{"compound": "Hf2ZrIrAu2Al3", "space_group": "No. 38", "method": "DFT (r2SCAN)", "real part of the dielectric function at 633 nm": 4.0, "imaginary part of the dielectric function at 633 nm": 18}